Simulation summary

With DFT-HSE06, we obtain for ordered LiCl0.5Br0.5 (P-4m2) a computed electronic band gap of 6.3 eV.
With PBEsol+DMFT, we obtain for MgLiAgTiSe4 (I-4) a computed electronic band gap of 1.3 eV.